Computed values

| Compound | Symmetry | System | Theory | Remark | Result |
|---|---|---|---|---|---|
| Ca2AuP | R3m | - | N12 | without LO-TO splitting | highest phonon wavenumber at q = 0 (without LO–TO splitting) 262 1/cm |
| SrBiFeSnO6 | R3 | fixed SrBiFeTiO6 cell | DFT (PBEsol) | - | bulk modulus K 178 GPa |
| HgCdSeTe | Pmn21 | - | DFT (r2SCAN) | doubtful: the gap is so narrow that the bands may be crossed or inverted | theoretical direct band gap 0.042 eV |
| ScPd6Ge2 | P-62m | - | DFT (r2SCAN) | - | ρ 9.907 g cm⁻³; mean nearest-neighbour distance 2.578 Å; lattice parameter a 7.246 Å; unit-cell parameter c 3.055 Å; ⟨dNN⟩ (Ge site, 11-fold coordination) 2.752 Å |